First-principles data

Q: What does r2SCAN ΔSCF on r2SCAN+rVV10 geometries give for an O atom (bonded to C and Al) of intact adsorbed AlMe2(OiPr) on (101) surface of α-cristobalite SiO2 bearing 2.4 trimethylsiloxy and 2.4 OH groups per square nanometer (coverage 0.61 per nm²) (remark: its lab check passed, but had no case like this; one of several forms of this termination)?
A: The core-level O 1s binding energy (from the vacuum level of the adsorbate-free surface, calibrated to one measured line) is 535.09 eV, the core-level O 1s binding-energy shift (relative to the substrate's own line) is -2.17 eV, the initial-state part of the O 1s shift (relative to the substrate's own line) is -1.91 eV and the final-state (screening) part of the O 1s shift (relative to the substrate's own line) is -0.26 eV.